First-principles data

trigonal Ba₂Mn₂F₁₁ in P3₂
functional: r²SCAN+U shifted to the HSE06 gap
direct optical absorption onset E_onset at 10 μm⁻¹: 2.96 eV

MnCoGa2 in P4/mmm
functional: r²SCAN + SOC
Mn orbital moment for magnetization along the c axis: 0.019 μB
orbital magnetic moment of manganese with spins along the a axis: 0.015 μB

tetragonal VNi₉Al₂ in P4/mmm
functional: r²SCAN
energy width of the spin-wave spectrum: 324 meV
spin-wave stiffness: 469 meV Å²
exchange stiffness A: 1.2 pJ/m

tetragonal LaIrAl₄Si₂ in P4/mmm
functional: r²SCAN
V_zz at the Si nucleus: 0.59 ×10²¹ V/m²

tetragonal TaMnIr₂ in I4/mmm
functional: r²SCAN
quadrupole asymmetry parameter for iridium: 0.10
Ir NQCC (absolute value): 145 MHz
highest-frequency Ir NQR line: 72.5 MHz

tetragonal SrIr₂Zn₉ in I4₁/amd, 193Ir Mössbauer resonance
functional: r²SCAN
Ir Mössbauer ΔE_Q: 2.46 mm/s
V_zz at the Ir nucleus: 15.0 ×10²¹ V/m²
quadrupole asymmetry parameter for iridium: 0.65

monoclinic V₂FeNi₆ in C2/m
functional: r²SCAN + SOC
V orbital moment for magnetization along [−0.03 0 1]: -0.006 μB
Fe orbital moment for magnetization along [−0.03 0 1]: 0.044 μB
V orbital moment for magnetization along [1 0 0.71]: -0.005 μB
Fe orbital moment for magnetization along [1 0 0.71]: 0.043 μB

monoclinic Bi₂O₂(SO₄) in C2/c, Bi self-interstitial (Biᵢ)
functional: HSE06
(−1/+1) charge transition level below the CBM: 1.02 eV

monoclinic K₄OsO₄ in C2/m, 189Os Mössbauer resonance
functional: r²SCAN
quadrupole coupling eQV_zz at the Os site: 22.26 mm/s
V_zz at the Os nucleus: 31.3 ×10²¹ V/m²
quadrupole asymmetry parameter for osmium: 0.04

K3CeBi2Se6 in C2/m
functional: r²SCAN+rVV10 shifted to the HSE06 gap
index of refraction at 589 nm for light polarized perpendicular to the ab-plane: 2.40
refractive index along the b axis at 589 nm: 2.62
n_a(589 nm): 2.62

hexagonal InGaO₃
functional: r²SCAN
polaron effective mass m_p* (holes): 6.3 m_e

tetragonal Ta₂B(101) contact to rhombohedral GeSb₂Te₄(0001)
functional: r²SCAN+rVV10 with HSE06 band edges
remark: this method failed a lab check: a barrier's change between two metals on one substrate
n-SBH: -0.01 eV
p-SBH: 0.14 eV

rhombohedral ZnGeAsP in R3m
functional: HSE06 + SOC
S (undoped, 300 K): -42 uV/K
S (undoped, 600 K): -36 uV/K
S (undoped, 900 K): -60 uV/K

cubic YH₂(110)/rhombohedral LaSb₅O₁₂(10-14)
functional: r²SCAN+rVV10
interface dipole potential: -3.42 eV

monoclinic MgTi₂O₂(PO₄)₂ in P2₁/c, vanadium replacing Mg, growth conditions most conducive to defect formation
functional: r²SCAN with HSE06 band edges
remark: further charges may be stable
defect formation energy at the valence band maximum (q = +3): -7.07 eV
defect formation energy at the valence band maximum (q = +2): -5.94 eV
defect formation energy at the valence band maximum (q = +1): -3.58 eV
defect formation energy at the valence band maximum (q = 0): 0.02 eV

Ba4IrAg3 in Pm
functional: r²SCAN
V_zz at the Ir nucleus: 10.0 ×10²¹ V/m²
quadrupole asymmetry parameter for iridium: 0.06
Ir NQCC (absolute value): 198 MHz
highest-frequency Ir NQR line: 98.9 MHz